{"formula": "nitrogen-on-oxygen substitutional defect in InGaZnO4 (amorphous)", "case": "at an O site originally bonded to Ga at 1.91 Å, In at 2.14 Å, In at 2.26 Å, In at 2.33 Å, Fermi level at the conduction band minimum, against ½N2 and ½O2", "xc": "HSE06", "remark": "a learned potential made the glass; not checked against measurements, and a related check on crystals missed; a single hole may be bound too weakly; one site in one model", "formation energy in charge state 0 [eV]": 4.94}
{"formula": "Rh(acac)(CO) surface species (acac = 2,4-pentanedionate) on (211)-oriented Rh", "case": "acac: acetylacetonate", "xc": "optB88-vdW//rev-vdW-DF2", "remark": "the same calculation in rev-vdW-DF2 missed its lab check", "formation energy (reference phases: Rh(s), CH4(g), H2O(g), H2(g)) [eV]": 4.51}
{"formula": "CoO(acac)(ads) on Co(0001)", "case": "acac: acetylacetonate", "xc": "r²SCAN+rVV10//rev-vdW-DF2", "remark": "the same calculation in rev-vdW-DF2 missed its lab check", "formation energy (reference phases: Co(s), CH4(g), H2O(g), H2(g)) [eV]": 4.76}
{"formula": "N vacancy near the interface of pseudomorphic Al0.25Ga0.75N on GaN(0001)", "case": "1.0 Å into the Al0.25Ga0.75N from interface 1, the Ga face, (0001), of GaN against Al0.25Ga0.75N, at a site bonded to 4 Ga, Fermi level at the VBM of GaN, against N2 molecules", "xc": "r2SCAN", "remark": "one site in one model; not checked against measurements", "defect formation energy in charge state +3 [eV]": 1.93, "defect formation energy in charge state +2 [eV]": 1.87, "defect formation energy in charge state +1 [eV]": 1.78, "defect formation energy in charge state 0 [eV]": 4.25, "defect formation energy in charge state -1 [eV]": 6.88}
{"formula": "Ru(CH2CHCH2)2 adsorbed on the Ru (0001) facet", "xc": "r²SCAN+rVV10//rev-vdW-DF2", "remark": "the same calculation in rev-vdW-DF2 missed its lab check", "formation energy, ΔE_form, using solid Ru, CH4 gas and H2 gas as references [eV]": 4.98}
{"formula": "AlCl2 adsorbed on W(110)", "xc": "optB88-vdW//rev-vdW-DF2", "remark": "the same calculation in rev-vdW-DF2 missed its lab check; a pose with a barely broken bond is lower; some starts fell apart, so it may be short-lived", "formation energy, ΔE_form, using solid Al, HCl gas and H2 gas as references [eV]": -3.95}
{"formula": "near-interfacial V_O in an amorphous HfO2/InGaZn4O7 bilayer, both layers amorphous", "case": "4.0 Å into the amorphous InGaZn4O7 from interface 2, at a site bonded to 1 Ga + 2 Zn, Fermi level at the VBM of amorphous InGaZn4O7, against O2 molecules", "xc": "r2SCAN", "remark": "one site in one model; includes a wider rearrangement of the stack; not converged with the cell's size; a lower structure may be missing; not checked against measurements", "defect formation energy in charge state +2 [eV]": -0.02}
{"formula": "CH3CH adsorbed on Pt(111)", "xc": "optB88-vdW//rev-vdW-DF2", "remark": "the same calculation in rev-vdW-DF2 missed its lab check", "formation energy relative to CH4(g) and H2(g) [eV]": 1.16}
{"formula": "F at an interstitial site in amorphous In-Zn oxide (In:Zn = 1:2 at. ratio)", "case": "mean over sites, Fermi level at the conduction band minimum, against ½F2", "xc": "HSE06 (relaxed in HSE06)", "remark": "a learned potential made the glass; not checked against measurements", "formation energy in charge state -1 [eV]": -2.92}
{"formula": "Ta(CO)_ad on N-term. ε-TaN(10-11)", "xc": "optB88-vdW//rev-vdW-DF2", "remark": "the same calculation in rev-vdW-DF2 missed its lab check", "formation energy (reference phases: Ta(s), CH4(g), H2O(g), H2(g)) [eV]": 1.20}
{"formula": "Mo(CO)5 adsorbed on the Mo (110) facet", "xc": "r²SCAN+rVV10//rev-vdW-DF2", "remark": "the same calculation in rev-vdW-DF2 missed its lab check", "formation energy (reference phases: Mo(s), CH4(g), H2O(g), H2(g)) [eV]": 5.64}
{"formula": "substitutional N at the O site in a-InGaZnO with In:Ga:Zn = 2:3:1", "case": "at an O site originally bonded to Ga at 1.91 Å, Zn at 1.95 Å, Zn at 1.98 Å, In at 2.20 Å, Fermi level at the conduction band minimum, against ½N2 and ½O2", "xc": "DD-PBE0", "remark": "a learned potential made the glass; not checked against measurements, and a related check on crystals missed; a single hole may be bound too weakly; one site in one model", "formation energy in charge state 0 [eV]": 4.83}
{"formula": "SiH3SiHSiH3 adsorbed on Ni/Si-terminated NiSi(111) precovered with 2.6 Si per nm²", "case": "1.16 nm² cell", "xc": "r²SCAN+rVV10//rev-vdW-DF2", "remark": "the same calculation in rev-vdW-DF2 missed its lab check on clean surfaces", "formation energy relative to SiH4(g) and H2(g) [eV]": -0.87, "ΔΔE_ads vs. clean surface (positive = weaker binding) [eV]": 0.36}
{"formula": "SiH3SiHSiH3 adsorbed on Si-terminated C54-TiSi2(111) precovered with 10.3 Cl per nm²", "case": "1.36 nm² cell", "xc": "RPBE//rev-vdW-DF2", "remark": "the same calculation in rev-vdW-DF2 missed its lab check on clean surfaces; the surface itself rearranges; the layer rearranges into a higher form than its reference, and a lower one may exist; an adsorbed state may be short-lived; the layer has a lower arrangement that the search missed; may include a further rebuilding of the surface", "formation energy relative to SiH4(g) and H2(g) [eV]": 1.36, "ΔΔE_ads vs. clean surface (positive = weaker binding) [eV]": 1.10}
{"formula": "N dopant at the O site of amorphous Ga-Zn-O with cation ratio Ga:Zn = 1:2", "case": "at an O site originally bonded to Ga at 1.83 Å, Ga at 1.85 Å, Zn at 1.99 Å, Fermi level at the conduction band minimum, against ½N2 and ½O2", "xc": "r2SCAN", "remark": "a learned potential made the glass; not checked against measurements, and a related check on crystals missed; a single hole may be bound too weakly; one site in one model", "formation energy in charge state 0 [eV]": 4.62}
{"formula": "an O vacancy holding one H in amorphous In-Ga-Zn oxide (In:Ga:Zn = 1:4:1)", "case": "mean over sites, Fermi level at the conduction band minimum, against ½O2 and ½H2", "xc": "DD-PBE0", "remark": "a learned potential made the glass; not checked against measurements", "formation energy in charge state +1 [eV]": 4.12}
{"formula": "interstitial H2 in amorphous In-Zn-O (In:Zn = 1:1)", "case": "mean over sites beside voids, Fermi level at the conduction band minimum, against H2 gas", "xc": "HISS", "remark": "a learned potential made the glass; not checked against measurements", "ΔEf of undissociated H2 in the 0 charge state [eV]": 0.21}
{"formula": "Ni(CH3CH(CH3)NC(CH3)NC(CH3)CH3) on the Al/Ni-terminated NiAl(110) surface", "xc": "rev-vdW-DF2", "remark": "this method missed its lab check", "formation energy (reference phases: Ni(s), CH4(g), NH3(g), H2(g)) [eV]": 6.90}
{"formula": "F dopant at the O site of amorphous In-Ga-O with cation ratio In:Ga = 2:1", "case": "mean over sites, Fermi level at the conduction band minimum, against ½F2 and ½O2", "xc": "DD-PBE0", "remark": "a learned potential made the glass; not checked against measurements; some of its traps are shallow in r2SCAN, and may ionise in a larger cell", "formation energy in charge state -1 [eV]": 0.89}
{"formula": "COH on Si-terminated CoSi2(111)", "xc": "rev-vdW-DF2", "remark": "this method missed its lab check", "E_f [CH4(g)/H2O(g)/H2(g) reference] [eV]": 2.23}
{"formula": "B2 adsorbed on the Ir (111) facet", "xc": "rev-vdW-DF2", "remark": "this method missed its lab check", "formation energy relative to BH3(g) and H2(g) [eV]": -2.80}
{"formula": "V_N defect in the interface region of Si3N4 on Si(001)", "case": "0.5 Å into the Si from interface 2, at a site bonded to 3 Si, Fermi level at the VBM of Si, against N2 molecules", "xc": "HISS", "remark": "one site in one model; not converged with the cell's size; not checked against measurements", "defect formation energy in charge state -1 [eV]": 4.53}
{"formula": "H interstitial near the amorphous HfO2/amorphous InGaZnO4 interface", "case": "3.3 Å into the amorphous HfO2 from interface 2, bonded to 1 O at charge +1, bonded to 1 Hf + 1 In at charge -1, Fermi level at the VBM of amorphous InGaZnO4, against H2 molecules", "xc": "HSE06", "remark": "one site in one model; its depth differs with its charge; not checked against measurements", "defect formation energy in charge state -1 [eV]": 4.25}
{"formula": "CH3CH2CH2CH adsorbed on Al/Sc-terminated Al3Sc(111)", "xc": "r²SCAN+rVV10//rev-vdW-DF2", "remark": "the same calculation in rev-vdW-DF2 missed its lab check", "formation energy relative to CH4(g) and H2(g) [eV]": 2.41}